Simulation summary

## am-InGaZnO4, Zn atom (bonded to 4 O; 3.15 Å from the defect) at an O vacancy (charge +2; the missing O was bonded to 2 In, 1 Ga and 1 Zn; nearest metals Ga at 2.1 Å, In at 2.4 Å, Zn at 2.6 Å, In at 2.8 Å and Zn at 3.2 Å)
r2SCAN meta-GGA results
remark: such values missed their lab check; a learned potential made the glass; includes a lasting rearrangement of the glass
zinc-67 quadrupolar coupling C_Q: 26.0 MHz
quadrupolar asymmetry: 0.23